Simulation summary

| compound | symmetry | system | functional | remark | result |
|---|---|---|---|---|---|
| Cd2MgSe2Te | Cm | - | PBEsol | - | ω_max(Γ) of the simulation cell 299.3 cm^-1 |
| La4Zn4Ge2InSn | Imm2 | - | MACE-MPA-0 (machine-learned potential) | - | ω_max(Γ) of the simulation cell 215.7 cm^-1 |
| Be4SeO3 | P-43m | - | r2SCAN | - | ω_max(Γ) of the simulation cell 956.5 cm^-1; ΔH_mix relative to BeSe (F-43m) and BeO (F-43m) 451.9 meV atom⁻¹ |
| CdMg4STe4 | Imm2 | - | MACE-MPA-0 (machine-learned potential) | - | ω_max(Γ) of the simulation cell 312.5 cm^-1 |
| Rb2InBiBrCl5 | P1 | - | CAM-B3LYP | - | ω_max(Γ) of the simulation cell 239.9 cm^-1; ΔH_mix relative to Rb2InBiCl6 (R3) and Rb2InBiBr6 (R3) -0.642 meV atom⁻¹ |
| Ti4NiAg | P4/mmm | - | EAM (force field) | - | ω_max(Γ) of the simulation cell 292.4 cm^-1 |
| ZnHgMg2Te4 | I-42m | - | vdW-DF2 | - | ω_max(Γ) of the simulation cell 235.5 cm^-1 |
| Pd2Hf3 | I4/mmm | - | MACE-MPA-0 (machine-learned potential) | - | ω_max(Γ) of the simulation cell 161.8 cm^-1 |
| Ga2Te2Se | I41md | - | HSE06 | - | ω_max(Γ) of the simulation cell 279.2 cm^-1 |
| CdI2-type hafnium(IV) selenide | - | - | r2SCAN+D3(BJ) | - | ω_max(Γ) of the simulation cell 221.8 cm^-1 |
| rhombohedral elemental antimony | R-3m | - | MACE-MPA-0 (machine-learned potential) | doubtful: it relaxed to a cell whose proportions differ from the given one's by over 8% | ω_max(Γ) of the simulation cell 163.4 cm^-1 |
| Ag4TiTeS3 | Cm | - | r2SCAN | - | ω_max(Γ) of the simulation cell 404.8 cm^-1; ΔH_mix relative to Ag4TiTe4 (I-42m) and Ag4TiS4 (I-42m) 5.705 meV atom⁻¹ |
| Cd2TeS | P-4m2 | - | PBEsol | - | ω_max(Γ) of the simulation cell 251.8 cm^-1; ΔH_mix relative to CdTe (F-43m) and CdS (F-43m) 37.92 meV atom⁻¹ |
| CsRbTl2Hg2S4 | P2 | - | PBEsol | - | ω_max(Γ) of the simulation cell 352.3 cm^-1 |
| CuAcF6 | C2/m | P = 2.5 GPa | SevenNet-0 (machine-learned potential) | - | ω_max(Γ) of the simulation cell 531.5 cm^-1 |
| Na2KRbS2 | P4mm | - | PBEsol | - | ω_max(Γ) of the simulation cell 235.3 cm^-1 |